{"compound": "m-hafnium oxide", "system": "O monovacancy next to Ba substituting for Hf (VO–BaHf), charge -1, spin 1/2, on the O site with 3 Hf at a mean 2.08 Å, about C1 symmetry, nucleus: Hf with 6 O at 2.07 to 2.19 Å, with the most spin", "method": "PBEsol on HSE06 geometries", "remark": "hardly checked against measurements for such a metal; the orbital term is left out, and may be large; the isotropic part lacks core polarization", "isotropic component of the ¹⁷⁷Hf hyperfine tensor [MHz]": 232, "¹⁷⁷Hf anisotropic hyperfine parameter b (A∥ = a + 2b) [MHz]": 15.1}